Relaxed structures from a DFT study of W(CO)6 adsorbed on bare In0.5Ga0.5As(110)

They can include metastable forms and reference structures, such as a clean host or a free molecule. Learned potentials proposed many of the starting structures, and made any amorphous part.

A slab (As30C6Ga15In15O6W), relaxed in r2SCAN+rVV10 with the first 24 atoms held:
73
Lattice="10.1604 0 0 -0.0606 14.3474 0 0 0 30" pbc="T T F"
As 9.29 2.441 5
As 2.495 7.223 5.001
As 5.863 12.005 5.002
As 2.868 0.101 5.187
As 6.235 4.884 5.186
As 9.6 9.665 5.185
In 0.324 0.246 5.726
In 3.692 5.027 5.726
In 7.057 9.808 5.729
Ga 7.025 2.679 5.833
Ga 0.23 7.46 5.834
Ga 3.598 12.243 5.835
As 5.894 1.146 7.337
In 0.028 3.471 7.277
As 9.26 5.927 7.338
In 3.393 8.253 7.279
As 2.467 10.711 7.339
In 6.761 13.036 7.279
Ga 3.418 1.101 7.382
Ga 6.785 5.884 7.382
Ga -0.008 10.668 7.379
As 2.648 3.445 7.492
As 6.013 8.226 7.495
As 9.381 13.01 7.493
As 5.923 4.766 9.435
As 9.294 9.552 9.436
As 2.499 14.333 9.439
In 6.848 2.31 9.483
As 9.473 2.273 9.536
Ga 3.438 4.692 9.485
In 0.051 7.093 9.483
As 2.676 7.057 9.538
Ga 6.81 9.475 9.481
As 6.044 11.839 9.536
In 3.42 11.874 9.487
Ga 0.013 14.255 9.486
As 2.535 3.525 11.482
As 5.901 8.309 11.462
As 9.267 13.084 11.476
As 6.069 1.02 11.628
Ga 0.069 3.459 11.594
As 9.436 5.801 11.625
Ga 3.439 8.243 11.595
As 2.644 10.587 11.634
Ga 6.802 13.023 11.595
In 3.443 1.068 11.694
In 6.813 5.858 11.681
In 0.017 10.629 11.696
Ga 7.131 2.595 13.133
Ga 3.702 12.167 13.141
In 0.302 0.252 13.241
In 3.663 5.051 13.247
Ga 0.323 7.371 13.15
In 7.01 9.811 13.252
As 9.47 2.596 13.788
As 2.67 7.392 13.788
As 6.044 12.169 13.786
As 6.14 4.653 13.95
As 9.495 9.437 13.957
As 2.711 14.22 13.97
O 5.901 8.316 15.259
O 9.666 5.929 15.474
C 6.5 7.833 16.116
C 8.916 6.315 16.251
O 5.903 4.341 17.613
C 6.513 5.304 17.592
W 7.598 7.05 17.627
C 8.667 8.799 17.735
O 9.251 9.776 17.823
C 6.266 7.821 18.985
C 8.753 6.288 19.152
O 5.52 8.259 19.731
O 9.399 5.872 19.996

A slab (As30C6Ga15In15O6W), relaxed in r2SCAN+rVV10 with the first 24 atoms held:
73
Lattice="10.1604 0 0 -0.0606 14.3474 0 0 0 30" pbc="T T F"
As 9.29 2.441 5
As 2.495 7.223 5.001
As 5.863 12.005 5.002
As 2.868 0.101 5.187
As 6.235 4.884 5.186
As 9.6 9.665 5.185
In 0.324 0.246 5.726
In 3.692 5.027 5.726
In 7.057 9.808 5.729
Ga 7.025 2.679 5.833
Ga 0.23 7.46 5.834
Ga 3.598 12.243 5.835
As 5.894 1.146 7.337
In 0.028 3.471 7.277
As 9.26 5.927 7.338
In 3.393 8.253 7.279
As 2.467 10.711 7.339
In 6.761 13.036 7.279
Ga 3.418 1.101 7.382
Ga 6.785 5.884 7.382
Ga -0.008 10.668 7.379
As 2.648 3.445 7.492
As 6.013 8.226 7.495
As 9.381 13.01 7.493
As 5.927 4.771 9.441
As 9.292 9.551 9.434
As 2.5 14.329 9.439
In 6.844 2.313 9.483
As 9.469 2.275 9.532
Ga 3.442 4.692 9.481
In 0.057 7.095 9.479
As 2.681 7.057 9.541
Ga 6.806 9.468 9.49
As 6.045 11.835 9.535
In 3.42 11.869 9.489
Ga 0.015 14.26 9.482
As 2.538 3.521 11.463
As 5.899 8.302 11.488
As 9.268 13.094 11.472
As 6.066 1.018 11.628
Ga 0.075 3.467 11.581
As 9.441 5.809 11.62
Ga 3.432 8.228 11.614
As 2.644 10.576 11.636
Ga 6.803 13.022 11.59
In 3.441 1.067 11.694
In 6.82 5.849 11.698
In 0.018 10.64 11.684
Ga 7.116 2.601 13.134
Ga 3.7 12.161 13.138
In 0.309 0.252 13.242
Ga 0.319 7.38 13.152
In 7.04 9.826 13.245
In 3.662 5.005 13.258
As 9.463 2.595 13.764
As 2.668 7.357 13.802
As 6.044 12.17 13.785
As 6.143 4.653 13.966
As 9.514 9.457 13.956
As 2.716 14.214 13.973
O 2.645 3.403 15.264
O 9.326 6.106 15.366
C 1.969 3.78 16.116
C 9.905 5.535 16.175
O 8.954 2.06 17.411
C 9.673 2.944 17.462
W 0.808 4.535 17.595
C 2.102 6.12 17.757
O 2.826 6.996 17.857
C 1.9 3.514 19.006
C 9.794 5.369 19.066
O 2.511 2.946 19.784
O 9.143 5.842 19.875

A slab (As30C6Ga15In15O6W), relaxed in r2SCAN+rVV10 with the first 24 atoms held:
73
Lattice="10.1604 0 0 -0.0606 14.3474 0 0 0 30" pbc="T T F"
As 9.29 2.441 5
As 2.495 7.223 5.001
As 5.863 12.005 5.002
As 2.868 0.101 5.187
As 6.235 4.884 5.186
As 9.6 9.665 5.185
In 0.324 0.246 5.726
In 3.692 5.027 5.726
In 7.057 9.808 5.729
Ga 7.025 2.679 5.833
Ga 0.23 7.46 5.834
Ga 3.598 12.243 5.835
As 5.894 1.146 7.337
In 0.028 3.471 7.277
As 9.26 5.927 7.338
In 3.393 8.253 7.279
As 2.467 10.711 7.339
In 6.761 13.036 7.279
Ga 3.418 1.101 7.382
Ga 6.785 5.884 7.382
Ga -0.008 10.668 7.379
As 2.648 3.445 7.492
As 6.013 8.226 7.495
As 9.381 13.01 7.493
As 5.927 4.772 9.441
As 9.291 9.552 9.434
As 2.499 14.328 9.438
In 6.843 2.313 9.483
As 9.468 2.274 9.529
Ga 3.442 4.692 9.482
In 0.057 7.096 9.478
As 2.681 7.058 9.542
Ga 6.804 9.467 9.491
As 6.044 11.835 9.535
In 3.419 11.868 9.49
Ga 0.014 14.259 9.482
As 2.538 3.522 11.465
As 5.898 8.301 11.489
As 9.267 13.092 11.471
As 6.065 1.016 11.626
Ga 0.075 3.468 11.573
As 9.44 5.809 11.617
Ga 3.431 8.228 11.616
As 2.644 10.577 11.638
Ga 6.802 13.022 11.589
In 3.439 1.067 11.693
In 6.818 5.848 11.7
In 0.017 10.639 11.684
Ga 7.114 2.6 13.131
Ga 3.699 12.163 13.14
In 0.309 0.251 13.238
Ga 0.316 7.378 13.152
In 7.039 9.827 13.244
In 3.657 5.005 13.266
As 9.463 2.595 13.753
As 2.665 7.358 13.805
As 6.043 12.171 13.785
As 6.14 4.65 13.966
As 9.513 9.456 13.955
As 2.715 14.218 13.973
O 2.633 3.461 15.332
O 9.277 6.085 15.32
C 9.813 5.494 16.144
C 1.913 3.798 16.164
O 8.887 1.948 17.271
C 9.577 2.852 17.366
W 0.652 4.479 17.599
C 1.874 6.103 17.879
O 2.555 7.004 18.043
C 9.514 5.234 19.007
C 1.692 3.464 19.053
O 8.79 5.663 19.777
O 2.275 2.901 19.857

A slab (As30C6Ga15In15O6W), relaxed in r2SCAN+rVV10 with the first 24 atoms held:
73
Lattice="10.1604 0 0 -0.0606 14.3474 0 0 0 30" pbc="T T F"
As 9.29 2.441 5
As 2.495 7.223 5.001
As 5.863 12.005 5.002
As 2.868 0.101 5.187
As 6.235 4.884 5.186
As 9.6 9.665 5.185
In 0.324 0.246 5.726
In 3.692 5.027 5.726
In 7.057 9.808 5.729
Ga 7.025 2.679 5.833
Ga 0.23 7.46 5.834
Ga 3.598 12.243 5.835
As 5.894 1.146 7.337
In 0.028 3.471 7.277
As 9.26 5.927 7.338
In 3.393 8.253 7.279
As 2.467 10.711 7.339
In 6.761 13.036 7.279
Ga 3.418 1.101 7.382
Ga 6.785 5.884 7.382
Ga -0.008 10.668 7.379
As 2.648 3.445 7.492
As 6.013 8.226 7.495
As 9.381 13.01 7.493
As 5.927 4.77 9.439
As 9.293 9.551 9.435
As 2.498 14.332 9.438
In 6.848 2.312 9.482
As 9.473 2.273 9.533
Ga 3.442 4.689 9.483
In 0.055 7.095 9.483
As 2.68 7.055 9.537
Ga 6.807 9.469 9.489
As 6.043 11.835 9.535
In 3.417 11.874 9.488
Ga 0.014 14.255 9.485
As 2.54 3.527 11.469
As 5.902 8.303 11.484
As 9.265 13.079 11.473
As 6.069 1.017 11.624
Ga 0.077 3.469 11.581
As 9.439 5.808 11.628
Ga 3.436 8.234 11.599
As 2.645 10.581 11.634
Ga 6.8 13.02 11.591
In 3.446 1.072 11.689
In 6.813 5.845 11.699
In 0.018 10.626 11.694
Ga 7.114 2.602 13.13
Ga 0.338 7.381 13.142
Ga 3.704 12.161 13.138
In 0.293 0.248 13.238
In 7.037 9.825 13.248
In 3.655 5.018 13.271
As 9.459 2.6 13.758
As 2.678 7.378 13.792
As 6.045 12.172 13.79
As 6.14 4.651 13.969
As 9.508 9.435 13.971
As 2.709 14.216 13.955
O 2.536 3.458 15.26
C 2.049 2.932 16.159
O 9.83 14.141 16.215
C 0.282 0.625 16.781
O 8.836 3.954 17.496
C 9.755 3.29 17.617
W 1.247 2.088 17.826
O 3.804 0.185 18.041
C 2.89 0.866 17.971
C 2.194 3.533 18.934
C 0.487 1.318 19.574
O 2.718 4.334 19.556
O 0.072 0.902 20.552
